Computed values

Task: estimate the r2SCAN result for O_i in a-In-Ga-Zn-O (In:Ga:Zn = 1:4:1) (charge -2, as an oxide ion, with O bonded to Ga at 1.87 Å, Ga at 1.87 Å, Ga at 2.06 Å) (remark: a learned potential made the glass).
Answer: wavenumber of the highest harmonic normal mode of the defect in a frozen host 630 cm⁻¹ and atoms-in-molecules (AIM) charge on that oxygen atom -1.34 e

Task: estimate the r2SCAN result for substitutional P on the Hf site in HfZrO$_{4}$ (space group Cmmm).
Answer: Bader charge on P for defect charge state q = +1 3.83 e and Bader charge on P for defect charge state q = -1 2.30 e

Q: What does rev-vdW-DF2 give for CoF2 adsorbed on Co(0001) (remark: this method missed its lab check on binding energies)?
A: The Gibbs free energy change on adsorption (harmonic) at 200 °C and 10 Pa is -1.49 eV, the Gibbs free energy change on adsorption (harmonic) at 300 °C and 10 Pa is -1.24 eV and the Gibbs free energy change on adsorption (harmonic) at 400 °C and 10 Pa is -0.98 eV.

Q: What does r2SCAN give for interstitial Pt in beta-Si3N4 (space group P63/m) (net spin 1 μB at charge -1 and 0 μB at charge -2) (remark: one charge is never the lowest (negative U); such values missed their lab check)?
A: The Franck–Condon shift d$_{FC}$ in charge state -1, from the geometry of charge state -2 is 0.82 eV, the electron–phonon coupling strength (Huang–Rhys factor) in charge state -1, from the geometry of charge state -2 is 14, the energy of the effective phonon mode at charge -1, 1D configuration coordinate for the -1/-2 transition is 51 meV, the Franck–Condon shift d$_{FC}$ in charge state -2, from the geometry of charge state -1 is 0.88 eV, the electron–phonon coupling strength (Huang–Rhys factor) in charge state -2, from the geometry of charge state -1 is 14 and the energy of the effective phonon mode at charge -2, 1D configuration coordinate for the -1/-2 transition is 55 meV.

Q: What does transition-state theory on r2SCAN+rVV10 give for HfCl4 adsorbed on a full inhibitor layer of ethanol (bound by EtOH + OH* → C2H5O* + H2O; 5.6 per nm²), less one molecule per cell, on Cu$_{2}$O(100) with bridging OH at an areal density of 5.6/nm², standing in for copper's native oxide (surface cell area 1.43 nm², p = 10 Pa) (remark: not checked against measurements; with estimated vibrations)?
A: The log10 θ$_{mol}$,eq (fractional, non-reactive) at 250 °C is -3.6.

Q: What does ωB97M-V//r2SCAN+rVV10 give for the reaction O-H* + WF6 → O-WF5* + HF (first ligand exchange) on hydroxyl-covered α-Al$_{2}$O$_{3}$(0001) surface bearing 15.3 bridging OH groups nm⁻² (surface supercell of 1.37 nm²) (remark: r2SCAN+rVV10 missed its lab check on barriers)?
A: The activation energy referenced to an intermediate is 0.47 eV, the relative energy of the transition state (zero = separated reactants) is -0.57 eV, the reverse activation energy from an intermediate is 0.78 eV and the overall energy barrier including desorption (largest rise from any state to a later one) is 0.79 eV.

Q: What does PBEsol ΔSCF on r2SCAN+rVV10 geometries give for an N atom (in C10H31N5Ta; bonded to 2 C and Ta; one of 4 alike) of reacted Ta(NMe2)5 (turned into C10H31N5Ta (with H from the slab, on O)) on SiO$_{2}$(101) (α-cristobalite, single SiOH: 4.9 nm⁻²) (adsorption density 0.61 nm⁻²) (remark: its lab check passed, but had no case like this; other products may be lower)?
A: The N 1s binding energy (referenced to the vacuum level of the adsorbate-free surface, calibrated to one measured line) is 403.36 eV.

Task: estimate the HSE06 result for interstitial H in amorphous In-Ga-Zn oxide (In:Ga:Zn = 5:1:6) (162-atom sample no. 7, Fermi level at the conduction band minimum, against ½H2) (remark: a learned potential made the glass; the activation energy is too high, to judge by measurements).
Answer: formation energy of the most stable site plus percolation barrier for migration, charge +1 -0.09 eV

Q: What does LAK on r2SCAN geometries give for an O atom (bonded to 1 Ga and 2 Zn; to 1 In, 1 Ga and 2 Zn without the defect; 2.41 Å from the defect) at interstitial H (charge -1; as a hydroxyl; nearest metals Ga at 2.4 Å, Zn at 2.5 Å, Ga at 3.1 Å, Ga at 3.6 Å and Zn at 3.6 Å) in a-InGaZnO$_{4}$ (low density, 5.24 g/cc) (remark: such values missed their lab check; a learned potential made the glass; it may ionize in a larger cell; metals trap two of the electrons, and in HSE06 such forms are almost never as stable as charge +1; includes a lasting rearrangement of the glass; the sign means little, as η is near 1)?
A: The ¹⁷O quadrupolar coupling constant C_Q is -4.58 MHz.

Task: estimate the r2SCAN+rVV10 result for the etch step H2O2(g) → H2O (near the surface, with no covalent bond to it) + O (on a further Si and a further H), with the surface's Si-H parted (the first reaction of H2O2 near the Si-H end group's bond of (*Si)3SiH) on Si(111) with one H on each top Si atom (cell area 1.15 nm²).
Answer: O-O distance at the transition state, a bond that the reaction breaks 1.84 Å and lower bound on the imaginary frequency of the transition state 1159 cm⁻¹

Q: What does scalar-relativistic PBE0 give for an isolated neutral Na–Ir atom pair (head-on impact, CM-frame energies, lowest electronic state obtained) (remark: not checked against measurements)?
A: The distance of closest approach r$_{0}$ at E = 300 eV is 0.757 Å, the distance of closest approach r$_{0}$ at E = 1000 eV is 0.535 Å and the distance of closest approach r$_{0}$ at E = 3000 eV is 0.3683 Å.

Q: What does HSE06 give for interstitial O inside the layer in free-standing monolayer 2H-MoS2?
A: The lowest-energy charge state for a mid-gap Fermi level is 0.00 e and the only stable charge state q is 0.00 e.

Task: estimate the ωB97M-V//ωB97X-D3(BJ) result for the gas-phase dissociative ionization e⁻ + C6H5I → C6H4I (SMILES Ic1[c]cccc1) + H⁺ + 2 e⁻ (parent molecule: iodobenzene).
Answer: thermochemical threshold at 0 K 18.30 eV

Q: What does PBEsol on r2SCAN geometries give for an additional sodium atom in an amorphous SiOCN matrix containing 11% hydrogen (E$_{F}$ at midgap) (remark: not checked against measurements; the glass is a bond-switching model)?
A: The ground-state charge state is 1 e.

Q: What does PBE0-D3(BJ)//ωB97X-D3(BJ) give for the gas-phase dissociative ionization e⁻ + TaCl(NH2) → TaCl⁺ + NH2 + 2 e⁻ (remark: not checked against measurements; a ground state's spin is unsure)?
A: The thermochemical threshold at 0 K is 11.92 eV.

Q: What does scalar-relativistic PBE0 give for an isolated neutral Cl–Sn atom pair (head-on impact, CM-frame energies, lowest electronic state obtained) (remark: not checked against measurements)?
A: The distance of closest approach r$_{0}$ at E = 1 eV is 1.794 Å, the distance of closest approach r$_{0}$ at E = 3 eV is 1.727 Å, the distance of closest approach r$_{0}$ at E = 10 eV is 1.579 Å, the distance of closest approach r$_{0}$ at E = 30 eV is 1.368 Å, the distance of closest approach r$_{0}$ at E = 100 eV is 1.076 Å and the distance of closest approach r$_{0}$ at E = 300 eV is 0.819 Å.

Task: estimate the r2SCAN-D4//ωB97X-D3(BJ) result for the gas-phase dissociation TaCl4(SMe) → TaCl3(SMe) + Cl (remark: not checked against measurements).
Answer: BDE(0 K) 3.74 eV

Task: estimate the LDA on r2SCAN geometries result for the (111) coherent twin boundary in ZnSe (space group F$\bar{4}$3m) (rotation twin, 2% biaxial tensile strain in the plane).
Answer: −eΔφ across the fault, going toward the cation face (φ = electrostatic potential) 0.010 eV

Task: estimate the HSE06 result for CaPdPb (space group Pnma) (relaxed using the r2SCAN functional, b the shortest axis and c the longest).
Answer: a-axis ρ₀λ figure of merit in the constant-mean-free-path approximation 26.4 ×10⁻¹⁶ Ω m², ρλ along the b axis at constant λ 19.6 ×10⁻¹⁶ Ω m², c-axis ρ₀λ figure of merit in the constant-mean-free-path approximation 17.5 ×10⁻¹⁶ Ω m² and ρ$_{0λ}$ from the directionally averaged conductivity in the constant-mean-free-path approximation 20.6 ×10⁻¹⁶ Ω m²

Task: estimate the transition-state theory on RPBE with r2SCAN+rVV10's prefactor result for a single Ag adatom on the Ir(111) surface (remark: the same calculation in r2SCAN+rVV10 missed its lab check on barriers; only a scale, as the barrier is under 3 kT).
Answer: surface-diffusion hop rate per path, lowest-barrier direction, 100 °C 9.2e+10 s⁻¹, surface-diffusion hop rate per path, lowest-barrier direction, 250 °C 2e+11 s⁻¹ and surface-diffusion hop rate per path, lowest-barrier direction, 400 °C 3.1e+11 s⁻¹

Q: What does rev-vdW-DF2//r2SCAN+rVV10 give for Mo(CO)6 adsorbed on a-WO$_{3}$ surface (4.1 OH nm⁻²) representing the native oxide of tungsten (supercell area of 1.46 nm²) (remark: not checked against measurements; one patch of a glass that a learned potential made)?
A: The non-dissociative adsorption energy (negative if bound) is -0.47 eV.

Q: What does r2SCAN ΔSCF on r2SCAN+rVV10 geometries give for a Cl atom (in Cl2HSi; bonded to Si, and to Ti of the surface; one of 2 alike) of reacted SiHCl3 (split into Cl2HSi (on Ti) and Cl (on Ti)) on clean TiN(100) (adsorption density 0.86 nm⁻²) (remark: not checked against measurements; other products may be lower)?
A: The Cl 2p3/2 CLS vs. Si-bonded Cl in gas-phase SiHCl$_{3}$ (WF of the adsorbate-free surface added) is -4.04 eV, the initial-state contribution to the Cl 2p3/2 core-level shift relative to Cl bonded to Si in gas-phase SiHCl$_{3}$, with the work function of the adsorbate-free surface added is -1.62 eV and the final-state term of ΔBE(Cl 2p3/2) vs. Cl bonded to Si in gas-phase SiHCl$_{3}$, after adding the work function Φ of the adsorbate-free surface is -2.42 eV.

Task: estimate the r2SCAN result for orthorhombic Pca2_1 ZrO$_{2}$ with Gd and Ti on 12.5% and 6.25% of the cation sites and compensating V_O on 3.12% of the O sites (σ = 0, single SQS configuration, Zr$_{26}$Gd$_{4}$Ti$_{2}$O$_{62}$) (remark: not checked against measurements; the polar phase is strongly distorted).
Answer: VRH bulk modulus 198 GPa and shear modulus (Voigt–Reuss–Hill average) 86 GPa

Task: estimate the LAK result for an O vacancy in a stack of orthorhombic Hf0.5Zr0.5O2 between TiN(111) electrodes (6.8 Å from the surface atomic plane of the electrode at interface 1, on an orthorhombic Hf$_{0.5}$Zr$_{0.5}$O$_{2}$ site coordinated to 1 Hf and 2 Zr, areal concentration 6.3×10¹³ cm⁻²) (remark: one site in one model; far spins add noise; not checked against measurements).
Answer: formation energy with the electron reservoir at the electrode Fermi level and O$_{2}$ molecules as the atomic reservoir 6.50 eV, oxygen scavenging energy of this site, with the O ending as an interstitial in the electrode interior (negative = favorable) 8.01 eV, O scavenging energy, site to pre-existing electrode N vacancy (negative if favorable) 1.74 eV and segregation energy of this site's O to the nearer interface (negative = segregation favored) 0.67 eV

Q: What does LAK on r2SCAN geometries give for an H atom (of a hydroxyl; nearest O at 0.998 and 1.73 Å; its O has Ga at 2.15 Å (which has 6 O), In at 2.26 Å (5 O), In at 2.40 Å (5 O)) at interstitial H (charge -1; as a hydroxyl; nearest metals Ga at 2.4 Å, Zn at 2.6 Å, In at 2.7 Å, Ga at 2.8 Å and In at 2.9 Å) in amorphous In-Ga-Zn oxide (In:Ga:Zn = 3:2:1) (remark: such values missed their lab check, which had only other elements; a learned potential made the glass; it may ionize in a larger cell; metals trap two of the electrons, and in HSE06 such forms are almost never as stable as charge +1)?
A: The ²H C_Q is 0.197 MHz and the EFG asymmetry parameter η is 0.01.

Task: estimate the PBE0-D3(BJ) result for gaseous CH2CHCHCHCCH.
Answer: shortest C-H interatomic distance 1.060 Å, max. C-H bond length 1.09 Å, nearest-neighbor C-C distance 1.200 Å and longest bonded C-C distance 1.44 Å

Q: What does transition-state theory on HSE06-D3(BJ)//r2SCAN+rVV10 give for MoCl5 adsorbed on a full inhibitor layer of acetylacetone (enol) (bound by Hacac + OH* → C5H7O2* + H2O; 2.8 per nm²), less one molecule per cell, on wurtzite CoO(0001) with 5.7 bridging OH per nm² (a model of cobalt's native oxide) (1.40 nm² cell, gas at 10 Pa) (remark: not checked against measurements; a surface atom is drawn up, over an unknown barrier; its electronic state is in doubt; with estimated vibrations)?
A: The log10 θ$_{mol}$,eq (fractional, non-reactive) at 400 °C is 0.0.

Q: What does ωB97X-D3(BJ) give for the reactant complex of the gas-phase ligand exchange In(CH3)3 + Zn(C2H5)2 → In(C2H5)(CH3)2 + Zn(C2H5)(CH3) (singlet)?
A: The Zn-C bond distance (bond that forms during the reaction) is 2.89 Å and the Zn–C Mayer BO (bond made in the reaction) is 0.08.

Q: What does r2SCAN on r2SCAN+rVV10 geometries give for a free-standing (100) film of 6 cation layers cut from polar orthorhombic (Pca21) HfO2 (polar axis c, 1×2 cell, bare, doped with 2 La for Hf and 1 O vacancy per 51 Å² cell, dopants in the second cation layer) (remark: not checked against measurements; includes a move of the O vacancy to the surface)?
A: The La solution energy with hexagonal La$_{2}$O$_{3}$ as reactant and monoclinic HfO$_{2}$ as product is 0.594 eV per La and the change in E$_{vac}$(dopant side) − E$_{vac}$(far side) due to doping is -0.07 eV.

Task: estimate the r2SCAN + a Boltzmann size-effect model result for Ti$_{2}$InC (space group P6$_{3}$/mmc) ((11$\bar{2}$0) single crystal, in-plane transport perpendicular to [1$\bar{1}$00], fully diffuse surface scattering (p = 0)) (remark: not checked against measurements; its bulk resistivity comes from a calculation that missed its lab check).
Answer: 295 K resistivity of a square nanowire, 5 nm × 5 nm cross-section 131 uOhm cm, 295 K resistivity of a square nanowire, 10 nm × 10 nm cross-section 94.7 uOhm cm and 295 K resistivity of a square nanowire, 20 nm × 20 nm cross-section 71.7 uOhm cm

Task: estimate the ωB97M-V/SMD//B3LYP-D4 result for the aqueous cleavage of the Si-H bond of Si(AsH2)(SiH3)(OH)-H (a cluster model of silicon with arsenic) by F⁻ (3 additional explicit water molecules, 1 M etchant, associative mechanism) (remark: this method missed its lab check; the change with temperature is unreliable).
Answer: activation free energy at 80 °C (largest rise from the reactants or any earlier minimum) 97.3 kJ mol⁻¹ and base-10 logarithm of the per-bond Eyring rate in s⁻¹ at 80 °C and an etchant concentration of 1 mol L⁻¹ -1.5

Q: What does r2SCAN+rVV10 give for the reaction Si2H6(g) → SiH3* + SiH3* (dissociative adsorption; SiH3 goes to the Ge adatom and SiH3 to the Ge rest atom) at an adatom and the nearest rest atom (bare Ge and bare Ge) on clean germanium (111) surface with a 2×2 array of adatoms (surface supercell of 1.66 nm²) (remark: this method missed its lab check on barriers)?
A: The transition-state energy relative to the adsorbed state is 0.78 eV, the relative energy of the transition state (zero = separated reactants) is 0.43 eV, the reverse activation energy is 1.74 eV and the energetic span δE, max(E$_{j}$ − E$_{i}$) with state j after state i is 0.78 eV.